First-principles data

ordered GaAs0.5Sb0.5 in #8, uniaxial [100] strain of +3%, laterally clamped by DFT-HSE06 -> calculated band gap 0.48 eV; vs measured: unstrained GaAs0.5Sb0.5 (alloy, F-43m): band gap = 0.81 eV